compound  space group  method  remark  result  experimental value
trigonal Eu2ScP2Cl  No. 164  r2SCAN  -  largest atomic moment 6.75 μB; magnetisation 1.14 T; size of the spin polarisation at Fermi level 82 %; lead of parallel spins over the best other order 4 meV per magnetic atom  -
hexagonal HeCoF3  No. 174  r2SCAN+U  -  largest atomic moment 3.12 μB; magnetisation 0.00 T; lead of parallel spins over the best other order -149 meV per magnetic atom  -
tetragonal CrPt4AuZn4  No. 99  PBE  -  largest atomic moment 3.04 μB; magnetisation 0.00 T; size of the spin polarisation at Fermi level 0.0 %; lead of parallel spins over the best other order -412 meV per magnetic atom  -
tetragonal K2ReCl6 (potassium hexachlororhenate(IV))  No. 123  r2SCAN+rVV10  -  largest atomic moment 1.85 μB; magnetisation 0.15 T; size of the spin polarisation at Fermi level 100 %; lead of parallel spins over the best other order 11 meV per magnetic atom  K2ReCl6 (Fm-3m): ordered moment = 2.7 μB (for Re, neutron diffraction)
tetragonal Eu4Sb2O  No. 139  r2SCAN+rVV10  -  largest atomic moment 6.81 μB; magnetisation 1.67 T; size of the spin polarisation at Fermi level 99 %; lead of parallel spins over the best other order 6 meV per magnetic atom  -
U4Ga13  Im-3m  PBE  -  largest atomic moment 2.19 μB; magnetisation 0.00 T; size of the spin polarisation at Fermi level 0.0 %; lead of parallel spins over the best other order -119 meV per magnetic atom  -
orthorhombic ZnFeOCl3  No. 25  r2SCAN+U+rVV10  -  largest atomic moment 3.85 μB; magnetisation 0.00 T; lead of parallel spins over the best other order -133 meV per magnetic atom  -
orthorhombic NdFeNi3B  No. 65  r2SCAN  4f moments left out  largest atomic moment 2.43 μB; magnetisation 0.00 T; size of the spin polarisation at Fermi level 0.0 %; lead of parallel spins over the best other order -9 meV per magnetic atom  -